Calculated properties

Compound; Space group; System; Theory; Remark; ΔE_sub [eV]
corundum-type indium(III) oxide; -; Pd substitutional on In, sublattice concentration 1/12; DFT (LDA); doubtful: it includes the strain energy of another functional's geometry; 3.97
Pd₃In; #221; Ge substitutional on In, sublattice concentration 1/8; PET-MAD-S 1.6 (machine-learned potential); -; 0.46
rock-salt CaO; Fm-3m; As substituting for O, 1 in 16; r2SCAN+D3(BJ)-ATM; -; 8.35
MgHfNiZn; F-43m; In substituting for Mg, 1 in 8; r2SCAN+SOC; -; -0.30
InGa7Sb8; Cm; As substituting for Sb (site 8 of 8), 1 in 24; vdW-DF; doubtful: it includes the strain energy of another functional's geometry; -0.19
Ti₃Nb₁₃; #38; Sc substitutional on Ti (next to 12 Nb and 2 Ti), sublattice concentration 1/6; SOGGA; doubtful: it includes the strain energy of another functional's geometry; 0.47
diiron silicide (Fe₂Si); #189; Co substitutional on Fe (13-fold site), sublattice concentration 1/18; hybrid DFT (HSE06); -; -0.13
NiIn5; I4/mcm; Pb substituting for In (10-fold site), 1 in 20; DFT (LDA); doubtful: it includes the strain energy of another functional's geometry; 0.55
Ti2ZrMoC4; R3m; Sc substituting for Zr, 1 in 4; hybrid DFT (HSE06); -; 0.25
Mg₃Sc₄Cu; #123; Li substitutional on Mg (13-fold site), sublattice concentration 1/12; DFT (r2SCAN); -; 0.56
Mg₂SiTe₄; #121; Sb substitutional on Te, sublattice concentration 1/20; hybrid DFT (HSE06); -; 1.62
Ga₅AlSb₆; #6; Te substitutional on Sb (site 5 of 6), sublattice concentration 1/12; r2SCAN+rVV10+SOC; doubtful: it includes the strain energy of another functional's geometry; 0.41